Simulation summary

Calculations on Sn2PtSe6 (P-31m) with DFT (LDA) yield a calculated widest gap near the Fermi level of 0.770 eV and a calculated gap between filled and empty levels of 0.770 eV.
With DFT-PBEsol, we obtain for Si_P (site 1 of 2) in Al2NP (Cm) (1-in-8 replacement) a calculated widest gap near the Fermi level of 0.308 eV and a calculated gap between filled and empty levels of 0.000 eV.
With DFT-r2SCAN, we obtain for LaRu2GeSi (I4mm) a volume of 18 Å³/atom.
With DFT-PBEsol, we obtain for a rutile-type RuO2(1 0 0) slab (11.2 Å slab) a density of states within about 0.2 eV of the Fermi level of 0.588 states/eV per atom.
With DFT-HSE06, we obtain for a NiAgCu2(11-20) slab (R3m) (3.9 Å slab) a density of states within about 0.2 eV of the Fermi level of 0.246 states/eV per atom, a spin polarisation near the Fermi level of -6.52 % and a largest spin moment on one atom of 1.046 μB.
Calculations on P_Se in HfSn2Se6 (R-3) (1-in-24 replacement) with rVV10 yield a density of states within about 0.4 eV of the Fermi level of 0.379 states/eV per atom.
With DFT-r2SCAN, we obtain for the (100) surface of Au4Ag5In (C2/m) (7.2 Å film) a work function of 4.3 eV.
Calculations on Cs2PoCl2Br4 (I4/mmm) with DFT-HSE06 yield a lattice constant a of 7.896 Å, a lattice constant c of 11.19 Å, a density of 4.120 g/cm³, a mean distance to the nearest neighbour of 2.974 Å and a shortest distance between two atoms of 2.605 Å.
Calculations on C_B in LaRu2In2B (P4/mmm) (1-in-4 replacement) with DFT (LDA) (remark: doubtful: it includes the strain energy of another functional's geometry) yield a substitution energy of 0.9 eV.
With r2SCAN+D3(BJ), we obtain for an alpha-UO3(10-10) slab (P-3m1) (13.0 Å slab) an ionization potential of 7.7 eV.
Calculations on a VPd(0 0 1) slab (P4/nmm) (17.8 Å slab) with DFT-HSE06 (remark: doubtful: it includes the strain energy of another functional's geometry) yield a surface energy of 1.8 J/m2.
Calculations on Fe_Mn in BaMnRhP2 (I-4m2) (1-in-5 replacement) with DFT-r2SCAN yield a lattice constant a of 3.928 Å, a lattice constant c of 12.40 Å, a mean distance from the doped site to its 4 nearest neighbours of 2.281 Å and a change in volume per atom of -0.231 %.